Computed values

Within PBEsol, the band of the O-C stretch of CH2 bonded to C and O (mixed with the rock of CH3 bonded to C; the 2nd highest in wavenumber of 3 such; one mode per cell) at the reacting site after the step O-H* + Hf(OEt)4 → O-Hf(OEt)3* + EtOH on α-cristobalite SiO₂(101) slab bearing 4.9 single silanols (≡Si-OH) per square nanometer of surface (simulation cell of 1.6 nm²) (remark: not checked against measurements; the product may have lower forms; rough, from few k-points) is found to have a per-cell infrared absorption intensity summed over x and y in the surface plane of 110 km/mol.
Within HISS, Ti on the Hf site adjacent to an O monovacancy in monoclinic HfO₂ (space group No. 14) (4-fold Hf-coordinated O site, mean distance 2.20 Å, total magnetic moment 1 μB for q = -1 and 2 μB for q = -2) (remark: such values missed their lab check) is found to have a relaxation energy in charge state -1, from the equilibrium geometry of charge state -2 of 0.90 eV, a mean number of phonons emitted (Huang–Rhys factor) on relaxing in charge state -1 from the charge -2 geometry of 17, an energy of the effective phonon mode at charge -1, 1D configuration coordinate for the -1/-2 transition of 46 meV, a relaxation energy in charge state -2, from the equilibrium geometry of charge state -1 of 0.90 eV, a mean number of phonons emitted (Huang–Rhys factor) on relaxing in charge state -2 from the charge -1 geometry of 18 and an energy of the effective phonon mode at charge -2, 1D configuration coordinate for the -1/-2 transition of 44 meV.
Within HSE06 on r2SCAN geometries, an In atom (bonded to 5 O; 3.85 Å from the defect) at an O vacancy holding one H (charge +1; as H on metal; the missing O was bonded to 1 In and 2 Ga; nearest metals Ga at 1.7 Å, Ga at 2.1 Å, In at 2.5 Å, Ga at 3.0 Å and Zn at 3.6 Å) in amorphous multicomponent oxide with In, Ga and Zn cations in a mole ratio of 3:2:1 (remark: such values missed their lab check, which had only other elements; a learned potential made the glass) is found to have a ¹¹⁵In quadrupolar coupling constant C_Q of 215 MHz.
Within r²SCAN, an O atom (bonded to 2 In and 2 Zn; 3.78 Å from the defect) at interstitial H (charge -1; as a hydroxyl; nearest metals In at 2.5 Å, In at 2.7 Å, In at 2.8 Å, In at 2.8 Å and In at 3.1 Å) in non-crystalline In-Zn oxide of metal composition In:Zn = 1:1 (remark: not checked against measurements; a learned potential made the glass; it may ionize in a larger cell; metals trap two of the electrons, and in HSE06 such forms are almost never as stable as charge +1; without the cell's charged background, about 0.2 eV higher per unit of positive charge; with the core hole its sign may differ) is found to have an initial-state O 1s binding energy relative to the average for oxygen in the defect-free film of -0.24 eV and a ΔE_B(O 1s, initial state) with respect to the same site in the defect-free cell of -0.44 eV.